Computed values

| crystal | symmetry | case | theory | directionally averaged hole effective mass (harmonic mean) [mₑ] | experiment |
|---|---|---|---|---|---|
| brookite (titania) | - | - | GFN1-xTB (tight binding) | 2.793 | TiO2 (anatase, I41/amd): hole mass = 0.8 m_e |
| defect chalcopyrite cadmium selenogallate | I-4 | +1.5% biaxial strain in the (110) plane, other dimensions held | PBE+D3 | 0.347 | - |